[r2SCAN meta-GGA] CdMg3O4 (R-3m): conduction-band effective mass = 0.40 m0
[HSE06 hybrid DFT] HfGa2F8 (C2/m, no. 12): calculated E_gap = 5.4 eV
[PET-OMat-S (machine-learned potential)] AuCoS2 (P2/c, no. 13) (remark: without LO-TO splitting): highest optical phonon frequency at Γ = 383 cm^-1
[DFT (PBEsol)] Nb4Co3Ni3Al2 (Pm, no. 6): heat of formation = -0.4 eV/atom
[B3LYP] Ag2ZnSiSSe3 (Cm, no. 8), ε_biax = +1.2% in the (001) plane: calculated minimum direct band gap = 2.185 eV
[PET-OMAD-S+D3(BJ) (machine-learned potential)] Hf4IrRh3As4 (P-43m): Hill-averaged shear modulus GH = 61.15 GPa, VRH-averaged elastic modulus E = 165.3 GPa, stiffness matrix element C11 = 245.0 GPa, stiffness matrix element C12 = 155.6 GPa, stiffness matrix element C44 = 75.42 GPa, polycrystalline Poisson's ratio ν (Hill average) = 0.351
[DFT (PBEsol)] CdCu3S3Se (Pmm2, no. 25): V/N = 19 Å³ per atom
[DFT-LDA] CrSCl (Pmmn, no. 59), ε_biax = -0.5% in the (001) plane: total magnetic moment per atom = 1.0 μB/atom
[r2SCAN meta-GGA] RaAgSF (P4/nmm, no. 129): Hill-averaged shear modulus GH = 24.42 GPa, VRH-averaged elastic modulus E = 63.91 GPa, stiffness matrix element C11 = 96.91 GPa, stiffness matrix element C12 = 30.42 GPa, stiffness matrix element C13 = 44.48 GPa
[r2SCAN meta-GGA] FeBi6O12 (R-3): V/N = 14 Å³ per atom
[BLYP+D3] Cd3MgS2Te2 (Pmm2), -1.6% biaxial strain in the (100) plane: harmonic average of the effective mass of holes over crystal directions = 0.282 m0, energy relative to the unstrained structure = 2.960 meV/atom, mean in-plane stress (negative in compression) = -0.969 GPa
[DFT (PBEsol)] UCo4Sn (F-43m, no. 216), +0.5% strain applied along the [111] axis: N(E) within ~0.2 eV of EF = 1.251 states/eV per atom, energy relative to the unstrained structure = 0.211 meV/atom, uniaxial stress σ (positive in tension) = 1.014 GPa
[DFT (PBEsol)] CrCu5 (Cmmm, no. 65): total magnetic moment per atom = 0.6 μB/atom
[DFT-LDA] RhNiAl2 (Fm-3m, no. 225): heat of formation = -0.8 eV/atom
[RPA@r2SCAN] AuAg (Pm-3m, no. 221) (remark: doubtful: it includes the strain energy of another functional's geometry): relative energy E_rel (reference: P21/m structure) = 43.17 meV/atom
[HSE06 hybrid DFT] Li3YBi2 (P-3m1, no. 164) (remark: doubtful: it includes the strain energy of another functional's geometry): heat of formation = -0.8 eV/atom
[MACE-MPA-0 (machine-learned potential)] CaScMn2Ge2 (P-3m1, no. 164): Hill-averaged shear modulus GH = 40.75 GPa, VRH-averaged elastic modulus E = 97.83 GPa, stiffness matrix element C11 = 141.3 GPa, stiffness matrix element C12 = 44.03 GPa, stiffness matrix element C13 = 15.47 GPa, stiffness matrix element C33 = 83.07 GPa
[r2SCAN+rVV10] GeSiC2 (R3m, no. 160), at p = 1.5 GPa: V/N = 12 Å³ per atom
[r2SCAN meta-GGA] InSiO3 (P-31m), -3% uniaxial strain along [1-100], other dimensions held: harmonic average of the effective mass of holes over crystal directions = 0.992 m0, energy relative to the unstrained structure = 10.69 meV/atom, uniaxial stress σ (positive in tension) = -8.148 GPa
[HSE12s] Sc2Sb2Se3Te3 (Pm, no. 6) (remark: doubtful: the cells may differ in a second way, such as a distortion that only some of them made, so their differences needn't come from the stated change): calculated E_gap = 0.7 eV
[WC] Mo3CrAl2C2 (P3m1), +4.5% shear strain between [1-100] and [11-20]: N(E) within ~0.2 eV of EF = 0.686 states/eV per atom
[DFT (PBEsol)] SnZnSe2 (I-42d, no. 122): conduction-band effective mass = 0.29 m0
[DFT (PBEsol)] La2Ni4P3 (I-4m2, no. 119) (remark: without LO-TO splitting): highest optical phonon frequency at Γ = 395 cm^-1
[DFT-LDA] MgCdS2 (P-4m2, no. 115): harmonic average of the effective mass of holes over crystal directions = 0.504 m0, Hill-averaged shear modulus GH = 17.51 GPa, VRH-averaged elastic modulus E = 48.02 GPa, stiffness matrix element C11 = 92.35 GPa, stiffness matrix element C12 = 40.79 GPa